We ran HSE06 ΔSCF on r²SCAN geometries on the silicon vacancy complexed with sulfur incorporated on the oxygen sublattice in low quartz (SiO₂) (charge 0, atom: O with 2 Si at 1.63 to 1.78 Å, 1.7 Å from the defect) (remark: such values missed their lab check) and found that its ΔEB(O 1s) relative to the perfect crystal is -1.29 eV.